Calculations on InTl₂KBr₄ [P2/m] with HSE06 yield a theoretical smallest direct gap of 2.486 eV.
With r2SCAN, we obtain for Al₃InP₂Sb₂ [R3m] a formation energy of -0.38 eV/atom.
With HISS, we obtain for Rb3LuBr4Cl2 [P-1] a shear modulus (Hill average) of 5.64 GPa, a Young's modulus (Hill average) of 14.81 GPa, a highest zone-centre vibration of the computed cell of 249.5 cm⁻¹, an energy of mixing from Rb3LuCl6 and Rb3LuBr6 in the R-3 structure of -6.205 meV/atom, a Poisson's ratio (Hill average) of 0.313 and a longitudinal speed of sound in a polycrystal of 2.409 km/s.
With HSE06, we obtain for MoSi2-type Ti2Pd [I4/mmm] (-0.75% biaxial strain in the (110) plane) (remark: without LO-TO splitting) a highest zone-center phonon of 330 cm-1.
With PET-OMAD-S (machine-learned potential), we obtain for ScPd2Ga [P4/mmm] an elastic constant C44 of 37.95 GPa, a Poisson's ratio (Hill average) of 0.392, a longitudinal speed of sound in a polycrystal of 4.370 km/s, a transverse speed of sound in a polycrystal of 1.840 km/s and an elastic Debye temperature of 246.5 K.
Calculations on Cd₂Sr₂SiGe [P4mm] with HSE06 yield a lowest optical phonon at the zone centre (negative if imaginary) of 76.04 cm⁻¹.
With revPBE0, we obtain for SrCaBi2O6 [R3] (-0.75% biaxial strain in the (10-10) plane) a theoretical band gap of 4.15 eV.
Calculations on HfTiSe2Te2 [Pm] with rVV10 yield a volume of 27.0 Å³/atom.